DFT results

ZrTiN (C2/m), neutral V_Zr, 36-atom supercell / DFT-r2SCAN / DOS within ~0.4 eV of E_F: 0.686 states/eV per atom
Mn2Rh3Sb (P-3m1), Fe_Mn, site fraction 1/12 / DFT-PBEsol / DOS within ~0.4 eV of E_F: 0.710 states/eV per atom / near-E_F spin polarization: -23.61 % / net spin magnetization integrated over the cell: 54.95 μB / max. atomic spin moment m_s: 3.824 μB